DFT results

r2SCAN run on Hf2MoSi2 (P4/mbm) finished: adsorption energy of CO by r2SCAN = -2.493 eV